DFT results

We ran MACE-MPA-0 (machine-learned potential) on In2Ga2BN5 (I-4m2) (remark: without LO-TO splitting) and found that its highest-frequency Γ mode without LO–TO splitting is 874 cm⁻¹. We ran DFT-HSE06 on AlTi5 (P-6m2) (under an applied pressure of 10 GPa) (remark: without LO-TO splitting) and found that its highest-frequency Γ mode without LO–TO splitting is 372 cm⁻¹. We ran PET-OMat-S (machine-learned potential) on RbYTe2 (R3m) (remark: without LO-TO splitting) and found that its highest-frequency Γ mode without LO–TO splitting is 173 cm⁻¹. When cubic yttrium oxyfluoride (F-43m) is calculated with DFT-r2SCAN (remark: without LO-TO splitting), the highest-frequency Γ mode without LO–TO splitting is 433 cm⁻¹. We ran DFT-PBEsol on Sc2Se3 (Immm) (remark: without LO-TO splitting) and found that its highest-frequency Γ mode without LO–TO splitting is 277 cm⁻¹. We ran PET-OMat-S (machine-learned potential) on TaFePtPd (I-4m2) (-1% biaxial strain in the (001) plane) (remark: without LO-TO splitting) and found that its highest-frequency Γ mode without LO–TO splitting is 186 cm⁻¹. When SrCaMgP2 (Cmc21) is calculated with PET-MAD-S 1.6 (machine-learned potential) (remark: without LO-TO splitting), the highest-frequency Γ mode without LO–TO splitting is 349 cm⁻¹. We ran DFT-PBEsol on scandium(III) telluride (Sc2Te3) (R-3) (remark: without LO-TO splitting) and found that its highest-frequency Γ mode without LO–TO splitting is 277 cm⁻¹. When Fe2Co (P-3m1) (-1.5% isotropic strain within the (0001) plane) is calculated with DFT-PBEsol (remark: without LO-TO splitting), the highest-frequency Γ mode without LO–TO splitting is 306 cm⁻¹. When AgCuIn4 (P4/mmm) is calculated with DFT (LDA) (remark: without LO-TO splitting), the highest-frequency Γ mode without LO–TO splitting is 173 cm⁻¹. When In2AlGaP2Sb2 (Cm) is calculated with PET-MAD-S 1.6 (machine-learned potential) (remark: without LO-TO splitting), the highest-frequency Γ mode without LO–TO splitting is 364 cm⁻¹. We ran DFT-r2SCAN on LaMg6In2 (P4/mmm) (at the lattice parameters of SrMg6In2) (remark: without LO-TO splitting) and found that its highest-frequency Γ mode without LO–TO splitting is 247 cm⁻¹. When CuAgZnSiSTe3 (P1) (-0.8% isotropic strain within the (001) plane) is calculated with DFT-PBEsol (remark: without LO-TO splitting), the highest-frequency Γ mode without LO–TO splitting is 422 cm⁻¹. When Pb2TaO4 (I4/mmm) (at 2 GPa) is calculated with DFT-HSE06 (remark: without LO-TO splitting), the highest-frequency Γ mode without LO–TO splitting is 569 cm⁻¹. When HfNbCN (P4/mmm) is calculated with PET-OMAD-S (machine-learned potential) (remark: without LO-TO splitting), the highest-frequency Γ mode without LO–TO splitting is 574 cm⁻¹. When Fr2NaScBr2Cl4 (I4/mmm) is calculated with DFT-PBEsol (remark: without LO-TO splitting), the highest-frequency Γ mode without LO–TO splitting is 293 cm⁻¹.